Simulation summary

| formula | system | functional | largest ∠C–Ru–H [°] | H-Ru-H bond angle [°] |
|---|---|---|---|---|
| gaseous RuH2(CO)4 | name: tetracarbonyldihydridoruthenium | ωB97X-D3(BJ) | 172 | 83 |